Simulation summary

| formula | symmetry | functional | result |
|---|---|---|---|
| TlTaF<sub>6</sub> (thallium tantalum fluoride) | R-3m | r2SCAN | hole mass (harmonic mean over directions) 1.407 m_e |
| Ag<sub>2</sub>HPS<sub>4</sub> | P1 | PBEsol | hole mass (harmonic mean over directions) 1.190 m_e; shear modulus (Hill average) 10.48 GPa; Young's modulus (Hill average) 28.28 GPa; Poisson's ratio (Hill average) 0.349; longitudinal speed of sound in a polycrystal 3.303 km/s |